Computed values

1. bare WC(0001), ending in W, reaction Hf(NMe2)4 → Hf(NMe2)3* + NMe2* (Hf(NMe2)4 = tetrakis(dimethylamido)hafnium), 0.88 nm² supercell: r2SCAN+rVV10 (remark: crowded by its periodic images) Bader charge on the reacting Hf atom in the transition state 2.13 e, Bader charge on the reacting N atom in the transition state -1.23 e
2. β-Si3N4(0001) with 6.0 NH2 and 6.0 NH per nm², reaction N-Hf(NH2)2(NMe2)* + NH3 → N-Hf(NH2)3* + HNMe2 (co-reactant's ligand exchange; following N-H* + Hf(NMe2)4 → N-Hf(NMe2)3* + HNMe2 and then N-Hf(NMe2)3* + NH3 → N-Hf(NH2)(NMe2)2* + HNMe2 and then N-Hf(NH2)(NMe2)2* + NH3 → N-Hf(NH2)2(NMe2)* + HNMe2; the grafted Hf is bonded to one N, one NH and one NH2 of the surface), 1.50 nm² cell: r2SCAN+rVV10 Bader charge on the reacting Hf atom in the transition state 2.53 e, Bader charge on the reacting H atom in the transition state 0.49 e
3. amorphous HfO2 with an OH coverage of 6.7 nm⁻², etch step *Hf + *OH + HF(g) + H2O(g) → *Hf-F + H2O(g) + H2O(g) (HF turning OH into H2O, with H2O as the proton's relay), 1.19 nm² surface cell: r2SCAN+rVV10 (remark: one patch of a glass that a learned potential made) Bader charge on the reacting Hf atom in the transition state 2.75 e, Bader charge on the reacting F atom in the transition state -0.78 e
4. bare CoSi2(111), ending in a Si-Co-Si trilayer, reaction Hf(NMe2)4 → Hf(NMe2)3* + NMe2* (Hf(NMe2)4 = tetrakis(dimethylamido)hafnium), 1.10 nm² cell: r2SCAN+rVV10 (remark: crowded by its periodic images) Bader charge on the reacting Hf atom in the transition state 2.11 e, Bader charge on the reacting N atom in the transition state -1.46 e